Simulation summary

Na3RuBr7 (Cm)
functional: r2SCAN+rVV10
cell volume per atom: 32 Å³/atom